{"compound": "LaSi2", "space_group": "I41/amd", "system": "interstitial La", "method": "DFT (r2SCAN)", "remark": "not checked against measurements; its lowest form is La on Si's site plus Si interstitial; a lower path may exist", "migration volume (in the basal plane) [Å³]": -0.3, "Vineyard attempt frequency (in the basal plane) [THz]": 66, "magnitude of the saddle's imaginary frequency (in the basal plane) [THz]": 0.7}
{"compound": "Pd₂Al₃", "space_group": "P3̄m1", "system": "Pd interstitial", "method": "DFT (r2SCAN)", "remark": "not checked against measurements; a lower path may exist", "migration volume (along c) [Å³]": 18.4, "Vineyard attempt frequency (along c) [THz]": 2.0, "magnitude of the saddle's imaginary frequency (along c) [THz]": 2.7}
{"compound": "Rh₂Si", "space_group": "Pnma", "system": "Si_Rh-V_Rh pair", "method": "DFT (r2SCAN)", "remark": "not checked against measurements", "migration volume (along a) [Å³]": 0.9, "Vineyard attempt frequency (along a) [THz]": 79, "magnitude of the saddle's imaginary frequency (along a) [THz]": 2.9}
{"compound": "Re₂Al", "space_group": "I4/mmm", "system": "Al_Re-V_Re pair", "method": "DFT (r2SCAN)", "remark": "not checked against measurements; a lower path may exist; uses lower magnetic states in which it wasn't relaxed", "migration volume (along c) [Å³]": 0.1, "Vineyard attempt frequency (along c) [THz]": 430, "magnitude of the saddle's imaginary frequency (along c) [THz]": 1.8}
{"compound": "TaSi₂", "space_group": "P6₂22", "system": "Si_Ta-V_Ta pair", "method": "DFT (r2SCAN)", "remark": "not checked against measurements; a lower path may exist", "migration volume (in the basal plane) [Å³]": 11.5, "Vineyard attempt frequency (in the basal plane) [THz]": 21, "magnitude of the saddle's imaginary frequency (in the basal plane) [THz]": 2.5}
{"compound": "Zr₂Si", "space_group": "I4/mcm", "system": "Zr_Si-V_Si pair", "method": "DFT (r2SCAN)", "remark": "not checked against measurements", "migration volume (along c) [Å³]": 6.6, "Vineyard attempt frequency (along c) [THz]": 61, "magnitude of the saddle's imaginary frequency (along c) [THz]": 5.5}
{"compound": "OsAl", "space_group": "Pm-3m", "system": "Al vacancy", "method": "DFT (r2SCAN)", "remark": "not checked against measurements; its lowest form is Os vacancy plus Os on Al's site; uses lower magnetic states in which it wasn't relaxed", "migration volume [Å³]": 0.3, "Vineyard attempt frequency [THz]": 45, "magnitude of the saddle's imaginary frequency [THz]": 2.3}
{"compound": "CoSi₂", "space_group": "Fm3̄m", "system": "Co-site vacancy", "method": "DFT (r2SCAN)", "remark": "not checked against measurements", "migration volume [Å³]": 6.3, "magnitude of the saddle's imaginary frequency [THz]": 4.1}
{"compound": "Ru", "space_group": "P6₃/mmc", "system": "Ru divacancy", "method": "DFT (r2SCAN)", "remark": "not checked against measurements", "migration volume (along c) [Å³]": 0.1, "Vineyard attempt frequency (along c) [THz]": 14, "magnitude of the saddle's imaginary frequency (along c) [THz]": 2.2}
{"compound": "Al₂Ti", "space_group": "Cmmm", "system": "V_Al-V_Ti divacancy, with the a axis shorter than b", "method": "DFT (r2SCAN)", "remark": "not checked against measurements; a lower path may exist; uses lower magnetic states in which it wasn't relaxed", "migration volume (along a) [Å³]": 0.0, "Vineyard attempt frequency (along a) [THz]": 31, "magnitude of the saddle's imaginary frequency (along a) [THz]": 3.1}
{"compound": "TiSi₂", "space_group": "Fddd", "system": "Si interstitial, with a the shortest axis and c the longest", "method": "DFT (r2SCAN)", "remark": "not checked against measurements", "migration volume (along a) [Å³]": 0.7, "Vineyard attempt frequency (along a) [THz]": 1.2, "magnitude of the saddle's imaginary frequency (along a) [THz]": 1.2}
{"compound": "Al₆Re", "space_group": "Cmcm", "system": "Al interstitial", "method": "DFT (r2SCAN)", "remark": "not checked against measurements", "migration volume (along a) [Å³]": 3.4, "Vineyard attempt frequency (along a) [THz]": 0.34, "magnitude of the saddle's imaginary frequency (along a) [THz]": 1.7}
{"compound": "Al₃Hf", "space_group": "I4/mmm", "system": "V_Al-V_Hf divacancy, D022 structure", "method": "DFT (r2SCAN)", "remark": "not checked against measurements; a lower path may exist", "migration volume (along c) [Å³]": 1.4, "Vineyard attempt frequency (along c) [THz]": 65, "magnitude of the saddle's imaginary frequency (along c) [THz]": 1.8}
{"compound": "Pt₂Si", "space_group": "I4/mmm", "system": "V_Pt-V_Si divacancy", "method": "DFT (r2SCAN)", "remark": "not checked against measurements; a lower path may exist", "migration volume (along c) [Å³]": -4.5, "Vineyard attempt frequency (along c) [THz]": 290, "magnitude of the saddle's imaginary frequency (along c) [THz]": 3.4}
{"compound": "AuAl₂", "space_group": "Fm3̄m", "system": "Au interstitial", "method": "DFT (r2SCAN)", "remark": "not checked against measurements", "migration volume [Å³]": 7.7, "Vineyard attempt frequency [THz]": 1.1, "magnitude of the saddle's imaginary frequency [THz]": 1.6}
{"compound": "RhAl", "space_group": "Pm-3m", "system": "Al on Rh's site paired with one Rh vacancy", "method": "DFT (r2SCAN)", "remark": "not checked against measurements", "migration volume [Å³]": 7.5, "Vineyard attempt frequency [THz]": 90, "magnitude of the saddle's imaginary frequency [THz]": 3.9}
{"compound": "Al₃Ni", "space_group": "Pnma", "system": "Al-site vacancy", "method": "DFT (r2SCAN)", "remark": "not checked against measurements", "migration volume (along b) [Å³]": 1.5, "Vineyard attempt frequency (along b) [THz]": 5.4, "magnitude of the saddle's imaginary frequency (along b) [THz]": 2.9}
{"compound": "Ni₂Al₃", "space_group": "P3̄m1", "system": "Ni interstitial", "method": "DFT (r2SCAN)", "remark": "not checked against measurements; a lower path may exist", "migration volume (along c) [Å³]": 16.5, "Vineyard attempt frequency (along c) [THz]": 9.9, "magnitude of the saddle's imaginary frequency (along c) [THz]": 3.3}
{"compound": "CuAl", "space_group": "C2/m", "system": "Cu on Al's site paired with one Al vacancy, cell with β = 125°", "method": "DFT (r2SCAN)", "remark": "not checked against measurements; its lowest form is Cu vacancy plus 2 × Cu on Al's site; a lower path may exist; the path runs obliquely to this direction", "migration volume (along c) [Å³]": 6.3, "Vineyard attempt frequency (along c) [THz]": 5.1, "magnitude of the saddle's imaginary frequency (along c) [THz]": 3.0}
{"compound": "Al₂Ca", "space_group": "Fd3̄m", "system": "V_Al-V_Ca divacancy", "method": "DFT (r2SCAN)", "remark": "not checked against measurements", "migration volume [Å³]": 2.8, "Vineyard attempt frequency [THz]": 12, "magnitude of the saddle's imaginary frequency [THz]": 3.5}
{"compound": "ScSi", "space_group": "Cmcm", "system": "Si_Sc-V_Sc pair", "method": "DFT (r2SCAN)", "remark": "not checked against measurements; its lowest form is 2 × Sc vacancy plus Si interstitial; a lower path may exist", "migration volume (along b) [Å³]": 4.5, "Vineyard attempt frequency (along b) [THz]": 27, "magnitude of the saddle's imaginary frequency (along b) [THz]": 4.1}
{"compound": "W", "space_group": "Im-3m", "system": "W vacancy", "method": "DFT (r2SCAN)", "remark": "not checked against measurements", "migration volume [Å³]": 0.8, "Vineyard attempt frequency [THz]": 19, "magnitude of the saddle's imaginary frequency [THz]": 0.9}
{"compound": "YSi", "space_group": "Cmcm", "system": "Si interstitial", "method": "DFT (r2SCAN)", "remark": "not checked against measurements; a lower path may exist", "migration volume (along a) [Å³]": 4.5, "Vineyard attempt frequency (along a) [THz]": 7.6, "magnitude of the saddle's imaginary frequency (along a) [THz]": 3.8}
{"compound": "Al₅Mo", "space_group": "R3̄c", "system": "Mo interstitial", "method": "DFT (r2SCAN)", "remark": "not checked against measurements; its lowest form is Mo on Al's site plus Al interstitial; a lower path may exist", "migration volume (along c) [Å³]": 9.5, "Vineyard attempt frequency (along c) [THz]": 12, "magnitude of the saddle's imaginary frequency (along c) [THz]": 0.4}
{"compound": "Cu₃Al", "space_group": "Pmmn", "system": "V_Cu-V_Al divacancy, with the a axis shorter than b", "method": "DFT (r2SCAN)", "remark": "not checked against measurements; its lowest form is 2 × Cu vacancy plus Cu on Al's site; a lower path may exist", "migration volume (along b) [Å³]": 2.7, "Vineyard attempt frequency (along b) [THz]": 9.4, "magnitude of the saddle's imaginary frequency (along b) [THz]": 3.6}
{"compound": "Al₅W", "space_group": "P6₃22", "system": "Al-site vacancy", "method": "DFT (r2SCAN)", "remark": "not checked against measurements", "migration volume (in the basal plane) [Å³]": 1.9, "Vineyard attempt frequency (in the basal plane) [THz]": 4.6, "magnitude of the saddle's imaginary frequency (in the basal plane) [THz]": 3.3}
{"compound": "NiAl", "space_group": "Pm3̄m", "system": "Al_Ni-V_Ni pair", "method": "DFT (r2SCAN)", "remark": "not checked against measurements", "migration volume [Å³]": 3.1, "Vineyard attempt frequency [THz]": 8.8, "magnitude of the saddle's imaginary frequency [THz]": 2.3}
{"compound": "TiSi", "space_group": "Pnma", "system": "Si interstitial", "method": "DFT (r2SCAN)", "remark": "not checked against measurements", "migration volume (along b) [Å³]": 5.2, "Vineyard attempt frequency (along b) [THz]": 15, "magnitude of the saddle's imaginary frequency (along b) [THz]": 3.9}
{"compound": "RhSi", "space_group": "Pnma", "system": "V_Rh-V_Si divacancy", "method": "DFT (r2SCAN)", "remark": "not checked against measurements; a lower path may exist", "migration volume (along c) [Å³]": 0.7, "Vineyard attempt frequency (along c) [THz]": 93, "magnitude of the saddle's imaginary frequency (along c) [THz]": 2.1}
{"compound": "Al₂Lu", "space_group": "Fd3̄m", "system": "Lu_Al-V_Al pair", "method": "DFT (r2SCAN)", "remark": "not checked against measurements", "migration volume [Å³]": 7.3, "Vineyard attempt frequency [THz]": 3.2, "magnitude of the saddle's imaginary frequency [THz]": 4.3}
{"compound": "NiSi2", "space_group": "Fm-3m", "system": "Ni vacancy", "method": "DFT (r2SCAN)", "remark": "not checked against measurements", "migration volume [Å³]": 5.1, "Vineyard attempt frequency [THz]": 12, "magnitude of the saddle's imaginary frequency [THz]": 4.3}
{"compound": "Ta2Si", "space_group": "I4/mcm", "system": "Si vacancy", "method": "DFT (r2SCAN)", "remark": "not checked against measurements", "migration volume (along c) [Å³]": 2.7, "Vineyard attempt frequency (along c) [THz]": 3.0, "magnitude of the saddle's imaginary frequency (along c) [THz]": 5.7}